First-principles data

r²SCAN+rVV10 predicts that AlGeBi (P1) has a magnetic moment of 0.00 μB per atom.
r²SCAN+rVV10 gives BiRh3S6 (Pc) a magnetic moment of 0.00 μB per atom.
r²SCAN+U gives MgScGaO4 (P2/c) a magnetic moment of 0.00 μB per atom.
DFT (r2SCAN) gives Cs2NaBi (Cmcm) a magnetic moment of 0.00 μB per atom.